Simulation summary

Formula, Symmetry, Method, Result
orthorhombic Ga₂PbSe₂S₂, "Cccm, no. 66", r2SCAN+rVV10, Pb 6s orbital occupancy per atom 2.0; occupied Pb 6s band center relative to the valence band maximum -6.76 eV; Pb 6p orbital occupancy per atom 1.4; Ga 4s orbital occupancy per atom 1.0; occupied Ga 4s band center relative to the valence band maximum -6.81 eV; Ga 4p orbital occupancy per atom 1.7
orthorhombic PtYbSi, "Pnma, no. 62", DFT-r2SCAN, Si 3p orbital occupancy per atom 2.8; occupied Si 3p band center relative to the Fermi level -3.44 eV
triclinic O₂PbF₅, "P1̄, no. 2", r2SCAN+rVV10, F 2p orbital occupancy per atom 5.5; occupied F 2p band center relative to the valence band maximum -1.47 eV
Lu2GaSbO7, Imma, DFT-r2SCAN, Lu 5d orbital occupancy per atom 1.1; occupied Lu 5d band center relative to the valence band maximum -3.22 eV; Lu 4f orbital occupancy per atom 14; occupied Lu 4f band center relative to the valence band maximum -2.52 eV; Ga 4s orbital occupancy per atom 0.5; occupied Ga 4s band center relative to the valence band maximum -5.49 eV
monoclinic CrSrF₆, "C2/m, no. 12", r2SCAN+U, Cr 3d orbital occupancy per atom 3.6; occupied Cr 3d band center relative to the valence band maximum -3.46 eV; F 2p orbital occupancy per atom 5.6; occupied F 2p band center relative to the valence band maximum -3.19 eV
monoclinic PdBa₂AsH, "P2₁/m, no. 11", r2SCAN+rVV10, As 4p orbital occupancy per atom 4.7; occupied As 4p band center relative to the valence band maximum -2.08 eV; H 1s orbital occupancy per atom 1.4; occupied H 1s band center relative to the valence band maximum -4.77 eV
rhombohedral SnIn₃O₆, "R3̄, no. 148", DFT-r2SCAN, In 5s orbital occupancy per atom 0.7; occupied In 5s band center relative to the Fermi level -7.86 eV; In 5p orbital occupancy per atom 0.7; occupied In 5p band center relative to the Fermi level -6.77 eV; Sn 5s orbital occupancy per atom 0.7; occupied Sn 5s band center relative to the Fermi level -9.82 eV
rhombohedral K₂SiTe₃O₁₂, "R3̄m, no. 166", DFT-r2SCAN, K 3p orbital occupancy per atom 6.0; occupied K 3p band center relative to the valence band maximum -11.51 eV; Si 3p orbital occupancy per atom 0.9; occupied Si 3p band center relative to the valence band maximum -5.72 eV; Te 5s orbital occupancy per atom 0.7; occupied Te 5s band center relative to the valence band maximum -10.35 eV